According to PBEsol+SOC, Sr$_3$InO (Pm$\bar{3}$m, No. 221) (lattice parameters set to Ba$_3$InO values) has an electronic density of states near the Fermi level (within about 0.2 eV) of 0.860 states/eV per atom.